DFT results

Task: estimate the harmonic transition-state theory on optB88-vdW//rev-vdW-DF2 result for BH2OH* → BHOH* + H* on W(110) (remark: the same calculation in rev-vdW-DF2 missed its lab check on barriers).
Answer: log10 of the forward rate constant in s⁻¹ (200 °C) 10.7, log10 of the forward rate constant in s⁻¹ (300 °C) 11.3, log10 of the forward rate constant in s⁻¹ (400 °C) 11.7, log10 of the backward rate constant in s⁻¹ (300 °C, per site at unit coverages) 8.8 and log10 of the reaction probability per collision from the gas (300 °C) 0.0

Q: What does harmonic transition-state theory on rev-vdW-DF2 give for the reaction of adsorbed cyclo[C(C)CHCHC(CC)CHCH] with adsorbed O to adsorbed cyclo[C(C)CCHC(CC)CHCH] and OH on Ru(0001) (remark: this method missed its lab check on barriers; the barrier may be too low, as DFT didn't follow the whole path)?
A: The log10 of the forward rate constant in s⁻¹ (200 °C, per site at unit coverages) is -6.9, the log10 of the forward rate constant in s⁻¹ (300 °C, per site at unit coverages) is -3.3, the log10 of the forward rate constant in s⁻¹ (400 °C, per site at unit coverages) is -0.8 and the log10 of the backward rate constant in s⁻¹ (300 °C, per site at unit coverages) is 5.3.

Q: What does GGA-PBEsol give for the band of the twist of NH2 bonded to Hf and Si (mixed with the wag of NH2 bonded to Hf and Si; the lower in wavenumber of 2 such; one mode per cell) at the reacting site after the step N-H* + HfCl4 → N-HfCl3* + HCl on α-cristobalite SiO2(101) with a surface NH2 density of 4.9 nm⁻² (1.6 nm² supercell) (remark: not checked against measurements; one of several forms of this termination; the product may have lower forms; rough, from few k-points)?
A: The infrared intensity (per cell, summed over both in-plane directions) is 110 km/mol.

Q: What does r2SCAN meta-GGA give for diffusion of Ti-site Ru via Ti vacancies in C54 TiSi2 [Fddd] (path: the lowest for long-range travel along one line) (remark: a rival form or path lies close; not checked against measurements)?
A: The migration volume (positive if pressure raises the barrier) is 9.5 Å³, the slope of the migration barrier with tensile biaxial strain in the (001) plane is -141 meV/% and the slope of the migration barrier with tensile strain under uniaxial stress along [100] is -69 meV/%.

Task: estimate the r2SCAN+rVV10 result for a C atom (bonded to 2 H and 2 C; one of 2 alike) of gaseous tricarbonyl(1,3-cyclohexadiene)ruthenium (Ru(chd)(CO)3) (one molecule in free space).
Answer: shortest bond length C-H 1.09 Å, longest bond length C-H 1.10 Å, shortest bond length C-C 1.51 Å and longest bond length C-C 1.54 Å

Q: What does r2SCAN+rVV10 with PBEsol's Born charges and ε∞ give for Sr-substituted SrHfO3 perovskite (1 Sr replacing Hf, 1 O vacancy, 8-f.u. cell) (most favorable arrangement found, cell and ions relaxed, space group P1, pseudo-cubic axes with a ≤ b ≤ c, monodomain fixed-strain response at 0 K) (remark: not checked against measurements)?
A: The permittivity between fields of ±1 MV/cm (along b) is 28.5, the polarization induced by 1 MV/cm (along b, in the stiffer sense) is 2.42 μC/cm², the energy density stored at 1 MV/cm (along b, in the stiffer sense) is 1.21 J/cm³, the polarization induced by 1 MV/cm (along b, in the softer sense) is 2.45 μC/cm² and the energy density stored at 1 MV/cm (along b, in the softer sense) is 1.22 J/cm³.

Task: estimate the r2SCAN+rVV10 result for benzotriazole adsorbed on hydroxylated monoclinic ZrO2(-111), with 4.5 bridging OH per nm² (coverage 0.75 per nm², intact) (remark: not checked against measurements; at best metastable, as a reacted form is lower in r2SCAN+rVV10; a bond of the surface opens).
Answer: adsorption energy (negative if bound) -1.46 eV

Q: What does DD-PBE0 on HSE06 geometries give for a Mg substitutional on Al in α-Al2O3 (charge 0, spin 1/2, about C1 symmetry, nucleus: Al with 6 O at 1.85 to 1.95 Å, 1.94 Å from the atom with the most spin)?
A: The quadrupole coupling eQVzz/h of ²⁷Al is 4.63 MHz and the net spin on the atom (in its Voronoi cell) is -0.005 electrons.

Task: estimate the r2SCAN meta-GGA result for the C–H complex (C_O–H_i) in c-In2O3 (defect charge of +1).
Answer: Bader charge of O (one atom 2.0 Å from the defect's centre) -1.18 e, Bader charge of In (one atom 2.2 Å from the defect's centre) 1.69 e, Bader charge of In (one atom 2.4 Å from the defect's centre, the lower in value of 2 sorts there) 1.80 e, Bader charge of In (one atom 2.4 Å from the defect's centre, the higher in value of 2 sorts there) 1.87 e, Bader charge of O (mean over 3 atoms 3.0 Å from the defect's centre) -1.28 e and Bader charge of In (one atom 3.0 Å from the defect's centre) 1.87 e

Q: What does LAK on r2SCAN geometries give for an O atom (bonded to 1 Ga and 2 Zn; to 1 In, 1 Ga and 1 Zn without the defect; 2.50 Å from the defect) at interstitial H (charge -1; as a hydroxyl; nearest metals Zn at 2.4 Å, In at 2.6 Å, In at 2.6 Å, In at 2.9 Å and Zn at 3.2 Å) in amorphous InGaZnO4 of low density (4.75 g/cm³) (remark: such values missed their lab check; a learned potential made the glass; it may ionize in a larger cell; metals trap two of the electrons, and in HSE06 such forms are almost never as stable as charge +1)?
A: The quadrupole coupling C_Q of ¹⁷O is 3.95 MHz.

Q: What does transition-state theory on r2SCAN+rVV10 give for the reaction O-H* + MoO2Br2 → O-MoO2Br* + HBr on amorphous TiO2 with 4.1 OH per nm² (1.46 nm² cell, gas at 10 Pa) (remark: this method missed its lab check on sticking probabilities; a higher saddle may lie on the way; a lower path may exist; one patch of a glass that a learned potential made)?
A: The log10 of the net rate per site in s⁻¹, ignoring competing reactions (150 °C) is 4.2, the log10 of the net rate per site in s⁻¹, ignoring competing reactions (250 °C) is 4.1, the log10 of the net rate per site in s⁻¹, ignoring competing reactions (350 °C) is 4.1 and the log10 of the net rate per site in s⁻¹, ignoring competing reactions (450 °C) is 4.0.

Task: estimate the LAK + Boltzmann transport with a constant mean free path result for CaCu4Al8 [I4/mmm] (r2SCAN structure) (remark: not checked against measurements).
Answer: transverse orbital magnetoresistance Δρ/ρ (averaged over three axes, with field times mean free path at 100 T nm) 3.6 %, transverse orbital magnetoresistance Δρ/ρ (averaged over three axes, with field times mean free path at 1000 T nm) 86 %, longitudinal orbital magnetoresistance Δρ/ρ (averaged over three axes, with field times mean free path at 100 T nm) 1.3 % and longitudinal orbital magnetoresistance Δρ/ρ (averaged over three axes, with field times mean free path at 1000 T nm) 16 %

Task: estimate the transition-state theory on optB88-vdW//r2SCAN+rVV10 result for the reaction N-H* + Hf(OiPr)4 → N-Hf(OiPr)3* + iPrOH (Hf(OiPr)4 = tetraisopropoxohafnium) on a-Si3N4 slab terminated by NH2 (4.3 nm⁻²) and NH (4.3 nm⁻²) (2.33 nm² surface unit cell, gas-phase pressure of 10 Pa) (remark: r2SCAN+rVV10 missed its lab check on sticking probabilities; its edge-sharing tetrahedra may be unusually reactive; one patch of a glass that a learned potential made; the slab has a lower form).
Answer: Arrhenius activation energy of the reaction from the adsorbed state (250 °C) 0.79 eV, log10 of the rate constant of the reaction from the adsorbed state in s⁻¹ (250 °C) 5.8, log10 of the reverse rate constant in s⁻¹ (250 °C) 12.6 and log10 of the reaction probability per collision (250 °C) 0.0

Q: What does r2SCAN-D4//ωB97X-D3(BJ) give for the gas-phase dissociative electron attachment e⁻ + 1-C4H8 → CH3CH2CHCH + H⁻ (parent molecule: 1-butene) (remark: not checked against measurements)?
A: The thermochemical threshold energy at 0 K is 3.81 eV.

Task: estimate the HSE06-D3//r2SCAN+rVV10 result for pyridine adsorbed on bare Si(100), with buckled dimers (p(2×2)) (molecular adsorption, coverage 0.85 nm⁻²) (remark: the same calculation in r2SCAN+rVV10 missed its lab check).
Answer: adsorption energy (negative if bound) -2.04 eV

Q: What does HSE06 hybrid DFT give for O-deficient site (V_O) with added F close to the a-HfO2/a-InGaZnO4 interface (5.7 Å into the a-HfO2 from interface 1) (remark: one site in one model; a lower structure may be missing; not checked against measurements)?
A: The binding energy (positive if bound) relative to interstitial F 5.5 Å into the amorphous HfO2 (Fermi level at the VBM of amorphous InGaZnO4) is -2.54 eV, the binding energy (positive if bound) relative to interstitial F 5.5 Å into the amorphous HfO2 (Fermi level at mid-gap of amorphous InGaZnO4) is 0.08 eV and the binding energy (positive if bound) relative to interstitial F 5.5 Å into the amorphous HfO2 (Fermi level at the CBM of amorphous InGaZnO4) is 1.18 eV.

Task: estimate the ωB97M-V//ωB97X-D3(BJ) result for gaseous ScCl2⁻ (anion of: scandium dichloride).
Answer: ground-state spin multiplicity 1

Task: estimate the r2SCAN+rVV10 result for a parallel bilayer of InSe with its upper layer shifted 5/12 of the cell's long diagonal from AbbA AbbA stacking (under a vertical pressure of 0.5 GPa, sites lettered from the bottom, anions in capitals, AbbA BccB is at 1/3) (remark: not checked against measurements).
Answer: energy (enthalpy) relative to AbbA BccB stacking 13.87 meV per unit cell, interlayer spacing between the facing atomic planes 3.099 Å and electrostatic potential step (vacuum above minus below) -0.9 mV

Q: What does PBEsol on r2SCAN geometries give for vacancy-mediated Si diffusion in Cu [Fm-3m] (substitutional on the Cu site, paired with V_Cu) (remark: the same calculation in r2SCAN missed its lab check on differences between solutes)?
A: The activation energy of diffusion with equilibrium vacancies is 1.81 eV and the activation energy of diffusion at a fixed vacancy concentration is 0.56 eV.

Task: estimate the r2SCAN+rVV10 result for Zr at the CSL interface of Cu(111) with two graphene layers (substituting for Cu 0.7 Å from the interface plane, one solute atom per 0.66 nm², matched at 12:13 surface cells, rotated by 16.1°, graphene strained by -1.5% and -1.5%) (remark: not checked against measurements; an idealized interface, with no sites tried inside the graphene).
Answer: segregation energy from a substitutional site in bulk Cu (negative if bound) -1.14 eV

Q: What does rev-vdW-DF2 give for PF2O* → PF2* + O* on Ir(111) (remark: not checked against measurements)?
A: The reaction energy (each species adsorbed separately) is 0.44 eV.

Task: estimate the PW6B95-D3(BJ)//ωB97X-D3(BJ) result for the gas-phase reaction Al(CH3)3 + SiF(OH)(OSiH3)2 → Al(OSiF(OSiH3)2)(CH3)2 + CH4 (second reactant: a molecular model of a silanol beside a fluoride; surface modeled: silica) (remark: not checked against measurements; the new group bends back onto the metal, which a surface may not allow).
Answer: reaction enthalpy at 298 K -186.3 kJ/mol

Task: estimate the transition-state theory on r2SCAN+rVV10 result for the reaction Al-O + H2O → Al-OH + H-O of one molecule with one Al-O bond in amorphous Zr2Al2O7 (at one 1.81 Å bond picked as typical, with the attacked Al bonded to 5 O, and the leaving O to 1 Al and 2 Zr at angles of 112° and 133° to the bond) (remark: not checked against measurements; a learned potential made the glass; other bonds change too; the search is unsure in glasses with a metal; includes the molecule's move from another atom, where it may react more easily; rough, as the saddle's unstable mode wasn't resolved; the attacked bond doesn't fully break; a higher saddle may lie on the way; no tunnelling or back reaction).
Answer: log10 of the rate constant in s⁻¹ (once the molecule is beside the bond, 400 °C) 10.0 and log10 of the rate constant in s⁻¹ (once the molecule is beside the bond, 900 °C) 11.3

Task: estimate the ωB97M-V/SMD//B3LYP-D4 result for the first transition state in the aqueous cleavage of the Hf-O bond of Hf(OH)3-OSi(OH)3 (a cluster model of a silicate of Hf) by F⁻ (3 further explicit waters, etchant at 1 mol/L, a path on which the metal first binds the new group; at this point: Hf-F forms).
Answer: Hf-O Wiberg bond order (bond to the leaving group) 0.74, intrinsic atomic orbital charge on the central Hf 1.77 e, intrinsic atomic orbital charge on the leaving O -0.97 e and Hf-F Wiberg bond order (forming bond) 0.07